First-principles data

r²SCAN+rVV10 run on lone niobium adatom on suspended monolayer 1H-WSe2 with one oxygen dopant replacing an Se atom of the upper face (remark: not checked against measurements; a trap on the path costs more to leave; from below, a trap on the path costs more to leave; the highest hop lies on one face, not in the crossing; assumes that the spin changes freely) finished: energy barrier for penetration through the sheet from above, measured from the landing site = 1.10 eV, through-layer migration barrier for an atom landing on the lower face, relative to its landing site = 0.58 eV
optB88-vdW on rev-vdW-DF2 geometries run on clean Ag(111), ordered monolayer of the alcohol C10H5F17O (R-OH → RO* + ½ H2, R = 1H,1H,2H,2H-perfluorodecyl), 2.78 molecules per nm², 1 per cell (remark: not checked against measurements; noisy by about 0.05 eV) finished: work function Φ of the uncoated substrate = 4.79 eV
harmonic transition-state theory on RPBE//rev-vdW-DF2 run on the reaction CH3CH2OH* → CH3CH2O* + H* on Ru(0001) precovered with 0.6 cymene per nm², 1.59 nm² cell, cymene: p-cymene finished: log10 of the forward rate constant in s⁻¹ at 200 °C = 7.3, log10 of the forward rate constant in s⁻¹ at 300 °C = 8.3, log10 of the forward rate constant in s⁻¹ at 400 °C = 9.0, log10 of the reverse reaction rate per site in s⁻¹ at unit coverages and 300 °C = 3.6
r²SCAN-D4//ωB97X-D3(BJ) run on the gas-phase abstraction Ru(cod)(CO)3 + O → Ru(cyclo[CH2CH2CHCHCH2CHCHCH])(CO)3 + OH, cod: 1,5-cyclooctadiene (remark: the same calculation in ωB97M-V missed its lab check on transition metals' reaction enthalpies) finished: 298 K reaction enthalpy = -98.3 kJ/mol
HSE06 on r²SCAN+rVV10 geometries run on P21/c monoclinic phase of HfO2 with Sr dopants on 3.12% of cation sites and Mo co-dopants on 3.12%, stress-free, one quasi-random Hf30SrMoO64 cell (remark: not checked against measurements) finished: highest occupied energy level vs. that of the polar Pca2_1 polymorph, aligned on the anions = -0.02 eV, conduction band minimum relative to that of the polar Pca21 phase (aligned at the anions) = -0.15 eV
PBEsol on r²SCAN geometries run on CZr (Fm-3m), Co at an interstitial site (Co_i) (remark: not checked against measurements) finished: dissolution energy of Co, referenced to bulk Co = 5.09 eV
hybrid DFT (HSE06) run on beta-Ga2O3, Be-Hf pair (Be_Ga–Hf_Ga), charge +1, spin 1/2, on the Ga site with 4 O at a mean 1.84 Å and the Ga site with 6 O at a mean 2.00 Å, about C1 symmetry, nucleus: O with 1 Be at 1.60 Å and 2 Ga at 1.83 to 1.94 Å, 2.66 Å from the atom with the most spin finished: ¹⁷O A-tensor eigenvalue of smallest magnitude = 1.03 MHz, ¹⁷O HFC principal value Aii (second largest in magnitude) = 1.22 MHz, ¹⁷O A-tensor eigenvalue of largest magnitude = -12.0 MHz, core-polarization contribution to the ¹⁷O isotropic hyperfine coupling constant = 3.43 MHz
DFT (r2SCAN) run on bixbyite In2O3 (Ia-3), N on O's site next to a vacancy of O, net spin 1 μB at charge +2 and 0 μB at charge +1, in a metastable form at charge +2 (remark: one charge is never the lowest (negative U); such energies were too low in their lab check) finished: vertical photoluminescence energy for electron capture at charge +2 = 0.63 eV